Computed values

Q: What does SG4 give for Sc$_{3}$Ir$_{2}$Zn [P4/mmm] (remark: doubtful)?
A: The electronic DOS in a window of about ±0.2 eV centered on the Fermi energy is 0.331 states/eV per atom.

Q: What does r2SCAN+D3(BJ) give for Hf2VSe3Te3 [Cm]?
A: The electronic DOS in a window of about ±0.2 eV centered on the Fermi energy is 0.314 states/eV per atom, the degree of spin polarisation around E$_{F}$ is 44.76 % and the maximum local spin moment is 1.743 μB.